Task: estimate the optB88-vdW result for Zn₇S₄Se₃ (R3m).
Answer: cell volume per atom 21.9 Å³ per atom

Q: What does r2SCAN give for NbW2Mo3 (C2/m) (+0.8% biaxial strain in the (010) plane)?
A: The cell volume per atom is 16.2 Å³ per atom.